Compound  Space group  Case  Method  Ionization energy [eV]
Ga3BNAs3  Cm  (010) surface, 5.5 Å film  r2SCAN+rVV10  5.20